PBEsol predicts that orthorhombic VMnCoCu (Pmmm) (remark: doubtful) has a D(E) averaged from about 0.2 eV below to about 0.2 eV above EF of 0.495 states/eV per atom, a mean magnitude of the group velocity on the Fermi surface of 3.197 10⁵ m/s, a near-EF spin polarization of -63.57 %, a largest local spin magnetic moment μ_spin of 2.033 μ_B, a magnetocrystalline anisotropy per atom (positive favours an easy axis over an easy plane) of -0.023 meV atom⁻¹ and a MAE per unit volume (positive for easy-axis anisotropy) of -0.331 MJ/m³. rev-vdW-DF2 predicts that Sc2Si4O11 (P-1) (at 3 GPa) has an average volume per atom of 13.8 Å³ per atom.